DFT results

compound; space group; system; functional; remark; result
Si3N4 on polar GaN surfaces; -; "N atom (bonded to 3 Si at 1.79 to 1.82 Å; 2.3 Å from the defect's centre; 4.8 Å into the amorphous Si3N4 from the interface at the Ga face (0001) of GaN) at an N vacancy (charge +1; 3.7 Å into the amorphous Si3N4 from the interface at the Ga face (0001) of GaN) in a stack"; PBEsol ΔSCF on HSE06 geometries; "atoms' shifts narrowly missed their lab check; one small model of the interface; includes a wider rearrangement of the stack; a lower structure may be missing"; "N 1s core-level shift relative to the same atom in the defect-free structure 0.53 eV; ΔE_B^initial(N 1s) vs. the same atom without the defect 0.66 eV; N 1s ΔBE, final-state part (with defect minus without, same atom) -0.13 eV"
hexagonal lanthanum oxide; P-3m1; (Ge_La + N_O) complex, charge 0, on the O site with 4 La at 2.37 to 2.45 Å, atom: N with 1 Ge at 1.80 Å and 3 La at 2.49 to 2.67 Å, part of the defect; PBEsol ΔSCF on r2SCAN geometries; such values missed their lab check; N 1s core-level binding energy shift relative to substitutional N on the O site in charge state -1 1.11 eV
HfO2(001) (monoclinic, clean surface); -; "N atom (bonded to 2 C and Hf, and to Hf of the surface; N-C 1.47 Å, N-Hf 2.29 Å, N-surface Hf 2.22 Å) of intact adsorbed HfCp(NMe2)3, adsorption density 0.95 nm⁻²"; HSE06 ΔSCF on r2SCAN+rVV10 geometries; "not checked against measurements; the surface is metastable, as it has a lower form; partly dissociated, with a bond stretched by over 18%; a bond of the surface opens"; N 1s binding-energy shift relative to gas-phase HfCp(NMe2)3 (N bonded to 2 C and Hf), averaged over 3 atoms of this kind 0.41 eV
2H-molybdenum disulfide; -; (Cl_S + N_S) complex, 2H polytype, at the measured lattice, charge 0, atom: N with 3 Mo at 1.99 to 2.00 Å, part of the defect; HSE06 ΔSCF on r2SCAN geometries; such values missed their lab check; N 1s core-level binding energy shift relative to substitutional N on the S site in charge state -1 0.64 eV
hydroxylated monoclinic ZrO2(-111), with 4.5 bridging OH per nm²; -; "N atom (in C9H17N2Zr; bonded to 2 C and Zr, and to Zr of the surface; one of 2 alike) of the adsorbed product of the step O-H* + ZrCp(NMe2)3 → O-Zr(C5H5)(NMe2)2* + HNMe2, coverage 0.75 per nm²"; r2SCAN ΔSCF on r2SCAN+rVV10 geometries; "not checked against measurements; the product may have lower forms"; "core-electron binding-energy shift, N 1s, relative to N bonded to 2 C and Zr in ZrCp(NMe2)3 gas, averaged over 3 such sites -0.18 eV; initial-state part of the N 1s shift (relative to N bonded to 2 C and Zr in gaseous ZrCp(NMe2)3, a mean over 3 such atoms) 0.87 eV; final-state (screening) part of the N 1s shift (relative to N bonded to 2 C and Zr in gaseous ZrCp(NMe2)3, a mean over 3 such atoms) -1.05 eV"
OH-terminated amorphous InGaZnO4 (6.9 OH nm⁻²); -; "N atom (in C7H11NZr; bonded to 2 C and Zr, and to Ga of the surface) of the adsorbed product of the step O-H* + O-Zr(C5H5)(NMe2)2* → (O)2Zr(C5H5)(NMe2)* + HNMe2 (earlier: ZrCp(NMe2)3 binds at O-H and loses NMe2 as HNMe2), adsorption density 0.86 nm⁻²"; PBEsol ΔSCF on r2SCAN+rVV10 geometries; "not checked against measurements; one small patch, and a learned potential made the glass; the surface is metastable, as it has a lower form; the product may have lower forms"; core-electron binding-energy shift, N 1s, relative to N bonded to 2 C and Zr in ZrCp(NMe2)3 gas, averaged over 3 such sites 1.07 eV
amorphous SiO2 with a surface fluorine density of 4.1 nm⁻²; -; N atom (bonded to 2 C and Mo) of intact adsorbed Mo(NtBu)2(NMe2)2, adsorption density 0.69 nm⁻²; PBEsol ΔSCF on r2SCAN+rVV10 geometries; "not checked against measurements; one small patch, and a learned potential made the glass; the surface is metastable, as it has a lower form"; N 1s CLS relative to N bonded to 2 C and one Mo in free bis(tert-butylimido)bis(dimethylamido)molybdenum 0.84 eV
Al2SiO5 layer on the (0001) surface of GaN; -; "N atom (bonded to 4 Ga at 1.92 to 2.00 Å; 2.0 Å from the defect's centre; 1.5 Å into the GaN from the interface at the Ga face (0001) of GaN) at a Ga dangling bond (backed by three N) (charge 0; spin moment 1 μB; 0.8 Å into the GaN from the interface at the Ga face (0001) of GaN) in a stack"; r2SCAN ΔSCF on HSE06 geometries; "atoms' shifts narrowly missed their lab check; one small model of the interface; the mean of any spin-split line"; N 1s core-level shift relative to the same atom in the defect-free structure 0.00 eV